DFT results

With r2SCAN on r2SCAN+rVV10 geometries, we obtain for a surface Cu atom (bonded to 9 Cu, and to I of the adsorbate; level with the adsorbate-free surface's top heavy atom; one of 5 alike) beside intact adsorbed HfI4 on bare (111)-oriented copper surface (at a coverage of 1.14/nm²) an initial-state Bader charge of Cu (no core hole) of 0.02 e and a Bader atomic charge q(Cu) in the core-hole final state, hole charge counted of 0.52 e.